Simulation summary

DFT-r2SCAN gives PuNi3-type PrNi3 a Pr 5d contribution to N(E_F) in states per eV per Pr atom of 0.42 and a Ni 3d contribution to N(E_F) in states per eV per Ni atom of 0.71.
DFT-r2SCAN gives Nb2MoRu in P4/mmm, no. 123 a Nb 4d contribution to N(E_F) in states per eV per Nb atom of 0.29, a Mo 4d contribution to N(E_F) in states per eV per Mo atom of 0.30 and a Ru 4d contribution to N(E_F) in states per eV per Ru atom of 0.30.
DFT-r2SCAN gives gamma′-Fe3PtN a Fe 3d contribution to N(E_F) in states per eV per Fe atom of 0.90, a Pt 5d contribution to N(E_F) in states per eV per Pt atom of 0.28 and a N 2p contribution to N(E_F) in states per eV per N atom of 0.11.
DFT-r2SCAN predicts that La4RuAg3 in P4/mmm has a La 5d contribution to N(E_F) in states per eV per La atom of 1.07, a La 4f contribution to N(E_F) in states per eV per La atom of 0.11, a Ru 4d contribution to N(E_F) in states per eV per Ru atom of 0.53 and an Ag 4d contribution to N(E_F) in states per eV per Ag atom of 0.078.
DFT-r2SCAN predicts that HfZrBiP in P-3m1, no. 164 has a Hf 5d contribution to N(E_F) in states per eV per Hf atom of 0.44, a Zr 4d contribution to N(E_F) in states per eV per Zr atom of 0.42, a Bi 6s contribution to N(E_F) in states per eV per Bi atom of 0.007, a Bi 6p contribution to N(E_F) in states per eV per Bi atom of 0.049 and a P 3p contribution to N(E_F) in states per eV per P atom of 0.020.
DFT-r2SCAN gives PrRe4Si2 in Cmmm, no. 65 a Pr 5d contribution to N(E_F) in states per eV per Pr atom of 0.32, a Re 5d contribution to N(E_F) in states per eV per Re atom of 0.76 and a Si 3p contribution to N(E_F) in states per eV per Si atom of 0.25.
DFT-r2SCAN gives ZrAu5 in C2/m, no. 12 a Zr 4d contribution to N(E_F) in states per eV per Zr atom of 1.17 and an Au 5d contribution to N(E_F) in states per eV per Au atom of 0.10.
DFT-r2SCAN predicts that SrPt4Ge2 in P42/mnm, no. 136 has a Sr 4d contribution to N(E_F) in states per eV per Sr atom of 0.29, a Pt 5d contribution to N(E_F) in states per eV per Pt atom of 0.34, a Ge 4s contribution to N(E_F) in states per eV per Ge atom of 0.053 and a Ge 4p contribution to N(E_F) in states per eV per Ge atom of 0.40.
DFT-r2SCAN gives NbV2W2 in R-3m, no. 166 a Nb 4d contribution to N(E_F) in states per eV per Nb atom of 0.66, a V 3d contribution to N(E_F) in states per eV per V atom of 1.39 and a W 5d contribution to N(E_F) in states per eV per W atom of 0.55.
DFT-r2SCAN gives SrMgZn2 in Pnma a Sr 4d contribution to N(E_F) in states per eV per Sr atom of 0.95 and a Zn 3d contribution to N(E_F) in states per eV per Zn atom of 0.006.
DFT-r2SCAN gives Y4Rh3Ga16 in P4/mmm, no. 123 an Y 4d contribution to N(E_F) in states per eV per Y atom of 0.20, a Rh 4d contribution to N(E_F) in states per eV per Rh atom of 0.16, a Ga 4s contribution to N(E_F) in states per eV per Ga atom of 0.021 and a Ga 4p contribution to N(E_F) in states per eV per Ga atom of 0.12.
DFT-r2SCAN gives Ba3Ag2Ga4 in C2/m, no. 12 a Ba 5d contribution to N(E_F) in states per eV per Ba atom of 0.52, an Ag 4d contribution to N(E_F) in states per eV per Ag atom of 0.063, a Ga 4s contribution to N(E_F) in states per eV per Ga atom of 0.030 and a Ga 4p contribution to N(E_F) in states per eV per Ga atom of 0.58.
DFT-r2SCAN gives Sn2Mo15S19 in P63/m a Sn 5s contribution to N(E_F) in states per eV per Sn atom of 0.028, a Sn 5p contribution to N(E_F) in states per eV per Sn atom of 0.21, a Mo 4d contribution to N(E_F) in states per eV per Mo atom of 0.67 and a S 3p contribution to N(E_F) in states per eV per S atom of 0.22.
DFT-r2SCAN gives V2GeC MAX phase a V 3d contribution to N(E_F) in states per eV per V atom of 1.06, a Ge 4s contribution to N(E_F) in states per eV per Ge atom of 0.045, a Ge 4p contribution to N(E_F) in states per eV per Ge atom of 0.20 and a C 2p contribution to N(E_F) in states per eV per C atom of 0.071.
DFT-r2SCAN predicts that Pd2CuZn3Ga3 in P-62m, no. 189 has a Pd 4d contribution to N(E_F) in states per eV per Pd atom of 0.17, a Cu 3d contribution to N(E_F) in states per eV per Cu atom of 0.047, a Zn 3d contribution to N(E_F) in states per eV per Zn atom of 0.008, a Ga 4s contribution to N(E_F) in states per eV per Ga atom of 0.069 and a Ga 4p contribution to N(E_F) in states per eV per Ga atom of 0.28.
DFT-r2SCAN predicts that Pt4Cd3Al in P4/mmm, no. 123 has a Pt 5d contribution to N(E_F) in states per eV per Pt atom of 0.22, a Cd 4d contribution to N(E_F) in states per eV per Cd atom of 0.007 and an Al 3p contribution to N(E_F) in states per eV per Al atom of 0.23.
DFT-r2SCAN gives La5Ga2Al in I4/mcm a La 5d contribution to N(E_F) in states per eV per La atom of 1.15, a La 4f contribution to N(E_F) in states per eV per La atom of 0.10, a Ga 4s contribution to N(E_F) in states per eV per Ga atom of 0.032, a Ga 4p contribution to N(E_F) in states per eV per Ga atom of 0.44 and an Al 3p contribution to N(E_F) in states per eV per Al atom of 0.31.
DFT-r2SCAN gives BaPtSi in P21/c a Ba 5d contribution to N(E_F) in states per eV per Ba atom of 0.35, a Pt 5d contribution to N(E_F) in states per eV per Pt atom of 0.20 and a Si 3p contribution to N(E_F) in states per eV per Si atom of 0.41.
DFT-r2SCAN predicts that Sc2Pt2Al3Ge in Cm has a Sc 3d contribution to N(E_F) in states per eV per Sc atom of 0.45, a Pt 5d contribution to N(E_F) in states per eV per Pt atom of 0.10, an Al 3p contribution to N(E_F) in states per eV per Al atom of 0.15, a Ge 4s contribution to N(E_F) in states per eV per Ge atom of 0.017 and a Ge 4p contribution to N(E_F) in states per eV per Ge atom of 0.14.
DFT-r2SCAN predicts that Pd3Cu6Au in P21/m, no. 11 has a Pd 4d contribution to N(E_F) in states per eV per Pd atom of 0.30, a Cu 3d contribution to N(E_F) in states per eV per Cu atom of 0.12 and an Au 5d contribution to N(E_F) in states per eV per Au atom of 0.053.
DFT-r2SCAN gives ScRhPdBi in F-43m, no. 216 a Sc 3d contribution to N(E_F) in states per eV per Sc atom of 0.48, a Rh 4d contribution to N(E_F) in states per eV per Rh atom of 0.65, a Pd 4d contribution to N(E_F) in states per eV per Pd atom of 0.30, a Bi 6s contribution to N(E_F) in states per eV per Bi atom of 0.097 and a Bi 6p contribution to N(E_F) in states per eV per Bi atom of 0.47.
DFT-r2SCAN predicts that IrPdSn4 in P4/mmm, no. 123 has an Ir 5d contribution to N(E_F) in states per eV per Ir atom of 0.29, a Pd 4d contribution to N(E_F) in states per eV per Pd atom of 0.16, a Sn 5s contribution to N(E_F) in states per eV per Sn atom of 0.083 and a Sn 5p contribution to N(E_F) in states per eV per Sn atom of 0.23.
DFT-r2SCAN gives Eu2RhCuIn4 in Amm2, no. 38 a Eu 5d contribution to N(E_F) in states per eV per Eu atom of 0.47, a Eu 4f contribution to N(E_F) in states per eV per Eu atom of 0.86, a Rh 4d contribution to N(E_F) in states per eV per Rh atom of 0.48, a Cu 3d contribution to N(E_F) in states per eV per Cu atom of 0.069, an In 5s contribution to N(E_F) in states per eV per In atom of 0.052 and an In 5p contribution to N(E_F) in states per eV per In atom of 0.40.
DFT-r2SCAN gives Pd3Cd2In in Cmmm, no. 65 a Pd 4d contribution to N(E_F) in states per eV per Pd atom of 0.22, a Cd 4d contribution to N(E_F) in states per eV per Cd atom of 0.009, an In 5s contribution to N(E_F) in states per eV per In atom of 0.092 and an In 5p contribution to N(E_F) in states per eV per In atom of 0.48.